First-principles data

PET-OMat-S (machine-learned potential) gives B1 In5 N6 (space group P31m) a bulk elastic modulus of 138 GPa.

DFT (PBEsol) predicts that Al3 La2 Pb1 (space group Pmm2) has a near-Fermi-level density of states (DOS, window half-width ≈ 0.2 eV) of 0.434 states/eV per atom, an arithmetic mean of the Voigt and Reuss shear moduli of 45.23 GPa and an aggregate Young's modulus Y (VRH) of 109.7 GPa.

HSE06 hybrid DFT gives Hf1 Mo1 O8 W1 Zr1 (space group P2) a maximum atom-resolved spin moment of 2.486 Bohr magnetons.

DFT (PBEsol) predicts that Si4 Ta2 Ti1 Zr1 (space group Pmm2) (+1.5% uniaxial strain along [010]) has a theoretical band-gap energy of 0.0 eV.

DFT-LDA gives Cl4 Cu1 Sb1 (space group C2/m) a lowest Γ-point phonon frequency excluding acoustic modes (imaginary reported as negative) of -67.03 cm⁻¹.

SevenNet-0 (machine-learned potential) gives Au1 Fe1 Te2 (space group Cm) (remark: doubtful) an arithmetic mean of the Voigt and Reuss shear moduli of 9.08 GPa, an aggregate Young's modulus Y (VRH) of 25.38 GPa, a Poisson's ratio (Hill) of 0.398, a longitudinal wave speed c<sub>L</sub> in a polycrystal of 2.703 km s⁻¹, a v<sub>t</sub> (polycrystal) of 1.111 km s⁻¹ and a Debye temperature from elastic constants of 122.3 K.

DFT (PBEsol) gives Al1 O6 Ru1 Sc2 (space group C2/m) (at 12 GPa) a volume per atom of 10 Å³/atom.

DFT (PBEsol) predicts that Gd2Au2GaBi (space group P-6m2) has a net spin moment of 2.4 μB per atom.

DFT (PBE) predicts that Si4 Ta1 Ti2 Zr1 (space group Pmm2) (at 12 GPa) has a near-Fermi-level density of states (DOS, window half-width ≈ 0.2 eV) of 0.496 states/eV per atom.

PBE+D3(BJ) gives Mo1 S4 W1 (space group P-6m2) (-2% biaxial strain in the (0001) plane) (remark: without LO-TO splitting) a top zone-centre optical mode of 475 cm⁻¹.

DFT-LDA predicts that Al2 As1 Sb1 (space group P3m1) has a bulk elastic modulus of 64 GPa.

DFT (PBE) predicts that ScAlN2 (space group P4/mmm) (on the lattice of ScGaN2) has a theoretical min. direct gap of 0.827 eV.

PBE+D3(BJ) gives Bi1 In2 Sb1 (space group P4mm) (-1.2% biaxial strain in the (110) plane) an average of the two in-plane principal stresses (tension taken as positive) of -0.832 GPa.

HSE06@PBE gives silver hydrogen fluoride (AgHF<sub>2</sub>) (space group R-3m) a theoretical min. direct gap of 3.702 eV.

PET-OMAD-S (machine-learned potential) predicts that Hf1 Li8 O6 (space group R-3) (+1.2% biaxial strain in the (0001) plane) has a strain-induced change in total energy of 1.560 meV atom⁻¹ and an average of the two in-plane principal stresses (tension taken as positive) of 2.338 GPa.

rev-vdW-DF2 gives Cd1 Mo1 O6 Te1 (space group P-42<sub>1</sub>m) (-3% biaxial strain in the (001) plane) an out-of-plane strain ε<sub>⊥</sub> for the (001) orientation of 2.300 %.